| compound | case | theory | remark | result |
|---|---|---|---|---|
| amorphous HfO2 surface bearing 6.7 OH groups per nm² | tetrakis(dimethylamido)hafnium adsorbed on a full inhibitor layer of FC6H4NH2 (bound by FC6H4NH2 + OH* → C6H5NF* + H2O; 3.3 per nm²), cell footprint 1.19 nm² | transition-state theory on HSE06-D3(BJ)//r²SCAN+rVV10 | not checked against measurements; one patch of a glass that a learned potential made; with estimated vibrations | Arrhenius activation energy of molecular desorption (250 °C) 0.74 eV; log10 of the rate constant of molecular desorption in s⁻¹ (150 °C) 10.3; log10 of the rate constant of molecular desorption in s⁻¹ (250 °C) 12.0; log10 of the rate constant of molecular desorption in s⁻¹ (350 °C) 13.1 |
| Ru(0001) slab carrying a complete H adlayer in the fcc hollows | MoF6 adsorbed, cell footprint 1.01 nm² | transition-state theory on rev-vdW-DF2//r²SCAN+rVV10 | not checked against measurements; a structure isn't fully relaxed; another reaction may be faster | Arrhenius activation energy of molecular desorption (250 °C) 0.37 eV; log10 of the rate constant of molecular desorption in s⁻¹ (150 °C) 10.6; log10 of the rate constant of molecular desorption in s⁻¹ (250 °C) 11.5; log10 of the rate constant of molecular desorption in s⁻¹ (350 °C) 12.0; log10 of the rate constant of molecular desorption in s⁻¹ (450 °C) 12.4 |
| amorphous SiO2 surface bearing 4.1 OH groups per nm² | dicarbonyl(cyclopentadienyl)cobalt adsorbed on a full inhibitor layer of bis(dimethylamino)dimethylsilane (bound by SiMe2(NMe2)2 + H* → SiC4H12N* + C2H7N; 2.1 per nm²), less one molecule per cell,, cell footprint 1.45 nm² | transition-state theory on optB88-vdW//r²SCAN+rVV10 | not checked against measurements; one patch of a glass that a learned potential made; the reference layer relaxed to a lower form; the slab has a lower form; with estimated vibrations | Arrhenius activation energy of molecular desorption (250 °C) 0.76 eV; log10 of the rate constant of molecular desorption in s⁻¹ (150 °C) 8.1; log10 of the rate constant of molecular desorption in s⁻¹ (250 °C) 9.9; log10 of the rate constant of molecular desorption in s⁻¹ (350 °C) 11.0 |
| bare (110) face of tungsten | AlCl3 adsorbed on a full inhibitor layer of butanethiol (bound by BuSH → C4H9S* + ½ H2; 6.1 per nm²), less one molecule per cell,, cell footprint 1.48 nm² | transition-state theory on optB88-vdW//r²SCAN+rVV10 | not checked against measurements; it binds more strongly between the inhibitors; the reference layer relaxed to a lower form; with estimated vibrations | Arrhenius activation energy of molecular desorption (250 °C) 0.46 eV; log10 of the rate constant of molecular desorption in s⁻¹ (150 °C) 10.6; log10 of the rate constant of molecular desorption in s⁻¹ (250 °C) 11.7; log10 of the rate constant of molecular desorption in s⁻¹ (350 °C) 12.3 |